Crystal & System & Method & Remark & Result \\
\hline
butanal adsorbed on Si0.5Ge0.5(100)-(2×1), with one H on each dimer atom & coverage 0.82 per nm², intact & r²SCAN+rVV10 & one random arrangement of the alloy; at best metastable, as a reacted form is lower in r2SCAN+rVV10 & closest-contact distance between adsorbate O and surface Ge atoms not bonded to each other 3.20 Å \\
(0001) face of beta-Si$_3$N$_4$ carrying 6.0 NH$_2$ sites and 6.0 NH sites per nm² & band of the N-H stretch of weakly hydrogen-bonded NH bonded to Hf and Si (one mode per cell) at the reacting site after the step N-H* + Hf(NEtMe)4 → N-Hf(NEtMe)3* + HNEtMe, 1.5 nm² cell & r²SCAN+rVV10 & such values missed their lab check in r2SCAN+rVV10; the product may have lower forms; rough for a hydrogen-bonded group & anharmonic frequency (Morse estimate) 3353 cm-1 \\
Mo(110) slab with a p(2×1) array of O adatoms in threefold-coordinated hollows (½ monolayer) & surface O atom (bonded to 3 Mo, and to Al of the adsorbate; 0.2 Å above the adsorbate-free surface's top heavy atom; one of 2 alike) beside reacted AlCl3 (split into AlCl2 (on O) and Cl (on Mo)), coverage 0.89 per nm² & r²SCAN on r²SCAN+rVV10 geometries & other products may be lower & ground-state Bader charge of O -1.35 e; Bader charge on O in the core-hole state, including the charge of the hole -0.87 e; initial-state ΔBE(O 1s) range across like atoms (max − min) 0.11 eV \\
SiO$_2$ on 4H-SiC(0001) and (000-1) & O atom (bonded to 1 C at 1.47 Å and 1 Si at 1.64 Å with an angle of 115°; bonded to the added C; 0.8 Å into the amorphous SiO2 from the interface at the Si face (0001) of 4H-SiC) at interstitial C (charge 0; 1.0 Å into the amorphous SiO2 from the interface at the Si face (0001) of 4H-SiC) in a stack & HSE06 & one small model of the interface; a bond of the stack has broken & IAO atomic charge of oxygen in the electronic ground state -0.66 e \\